1. RuTi2 (space group Cmcm): r2SCAN reflectivity for light of wavelength 450 nm 57 %, reflectivity for light of wavelength 550 nm 57 %, reflectivity for light of wavelength 633 nm 56 %, reflectivity for light of wavelength 650 nm 55 %
2. CdWSbO6 (space group P42nm): r²SCAN+U calculated direct band gap 2.18 eV, calculated Eg (with SOC) 1.77 eV
3. Al2Pd3Ca (space group P6/mmm): r2SCAN n(Pd 4d) per atom summed over filled states 9.4, normalized first moment of the occupied Pd 4d projected density of states about EF -3.60 eV, n(Al 3p) per atom summed over filled states 2.3, normalized first moment of the occupied Al 3p projected density of states about EF -3.27 eV
4. GaPt4Ca2Ge3 (space group P-4m2): r2SCAN resistivity × MFP, worst axis 44.5 ×10⁻¹⁶ Ω m²
5. Au2AgCa3 (space group Cmmm): r2SCAN plasma frequency ωp 6.24 eV, vF,rms 7.09 ×10⁵ m/s, ρ0 × λ 9.86 ×10⁻¹⁶ Ω m², ωp,min 6.04 eV, max. plasma freq. 6.46 eV, ρ0λ along the best axis 9.47 ×10⁻¹⁶ Ω m²
6. HfP2O7 (space group P21/c): r2SCAN conduction-band effective mass at 10° from the a axis 1.1 m₀, me* at 10° from the ab-plane normal 2.2 m₀, effective electron mass in the b direction 2.6 m₀
7. BaAlSi4O3N5 (space group Cmc21): r2SCAN n(Ba 5p) per atom summed over filled states 5.9, occupied Ba 5p band center relative to the valence band maximum -11.99 eV, n(Al 3p) per atom summed over filled states 0.8, occupied Al 3p band center relative to the valence band maximum -4.25 eV, n(Si 3p) per atom summed over filled states 1.1, occupied Si 3p band center relative to the valence band maximum -5.42 eV
8. ZnMg11Ca (space group C2/m): r2SCAN width of the hyperbolic region 0.00 eV, mean imaginary part of the interband dielectric function from 800 to 2500 nm 64
9. AuNi2La (space group Pmma): r2SCAN plasma frequency ωp 3.24 eV, vF,rms 3.87 ×10⁵ m/s, ρ0 × λ 19.6 ×10⁻¹⁶ Ω m², ωp,min 3.19 eV, max. plasma freq. 3.26 eV, ρ0λ along the best axis 18.6 ×10⁻¹⁶ Ω m²
10. AgTe2F11 (space group Ima2): r2SCAN formation enthalpy -2.04 eV/atom
11. ordered Mg0.25Cd0.75Te (space group P-43m): HSE06 calculated bandgap energy 2.00 eV
12. In5Ag5Ba2 (space group Amm2): r2SCAN optical absorption per unit volume of a small spherical particle in water between 400 and 700 nm 16 μm²/μm³, optical absorption per unit volume of a small spherical particle in water between 700 and 1350 nm 4.9 μm²/μm³
13. C2H9ClFeN3O3S (space group P-1): r²SCAN with spin–orbit coupling VB spin splitting 0.00 meV, spin-splitting parameter α of the valence band 0.00 eV Å, spin splitting ΔCB 0.00 meV, conduction-band spin-splitting coefficient α 0.00 eV Å
14. Ga2Pt3Y (space group P6/mmm): r2SCAN optical absorption per unit volume of a small spherical particle in water between 400 and 700 nm 22 μm²/μm³, optical absorption per unit volume of a small spherical particle in water between 700 and 1350 nm 5.0 μm²/μm³
15. NaY2TaO6 (space group R3): r2SCAN conduction-band effective mass 5.20 m₀
16. Ba3Rh2MoO9 (space group P63/mmc): r2SCAN hull distance 0.0 meV/atom, E_coh per atom 5.50 eV/atom, ρ_calc 7.03 g/cm3